Calculated properties

- Li₂PtO₂ (#71): r2SCAN lattice contribution to the thermal conductivity at 300 K, maximized over direction (Boltzmann equation, r2SCAN functional) 26.48 W/(m·K)
- ZnSnF6 (R-3): r²SCAN+U modulus of rigidity (G) 28 GPa, E-modulus 61 GPa
- Sr₃(SH)₄S (#5): r²SCAN+rVV10 calculated density 2.49 g cm⁻³, decomposition energy (negative if stable) 88 meV atom⁻¹, cohesive energy per atom 3.78 eV per atom
- Gd₅Y₃O₁₂ (#24), temperature: 300, mass of: Y, mass: 157.2: Boltzmann equation in the hybrid HSE06, with Y's mass set to 157.2 (remark: without scattering by spins) HSE06 phonon thermal conductivity in the b direction at 300 K from Boltzmann transport theory with one element's mass artificially altered 10.44 W/(m·K), c-axis lattice thermal conductivity κl at T = 300 K from Boltzmann transport with the HSE06 hybrid functional and a modified mass for one element 10.29 W/(m·K)